DFT results

[r2SCAN] Si dangling bond (backed by two O and one Si) with added Cl near the interface of SiO2 on Si0.75Ge0.25(110) strained to Si, at a depth of 1.4 Å in amorphous SiO2 from interface 1 (remark: one site in one model; shallow levels aren't counted; a lower structure may be missing): lowest-energy charge state over the entire Si0.75Ge0.25 bandgap = 0.00 e